Computed values

Within RPBE on rescaled r2SCAN geometries, a free-standing 0.74 nm diameter [111] nanowire of Mo3Al (Pm-3n) (24 atoms per repeat, as Al6Mo18) (remark: not checked against measurements) is found to have an energy per atom relative to the bulk crystal at 0 K of 1.363 eV atom⁻¹ and an excess energy per unit nominal surface area at 0 K of 2.60 J/m2.